Computed values

r²SCAN predicts that a Zn atom (with a share of the trapped electrons; neighbours O at 1.87 and 1.93 Å; nearest metal In at 2.57 Å; 2.35 Å from the defect) at an O vacancy (charge 0; the missing O was bonded to 1 In, 1 Ga and 2 Zn; nearest metals Zn at 2.1 Å, Ga at 2.2 Å, In at 2.3 Å, Zn at 2.4 Å and Zn at 3.0 Å) in underdense amorphous InGaZnO$_{4}$ of density 4.75 g/cm³ (remark: such values missed their lab check; a learned potential made the glass) has a QCC C_Q for Zn-67 of 46.5 MHz and an asymmetry η$_{Q}$ of the quadrupole coupling tensor of 0.49.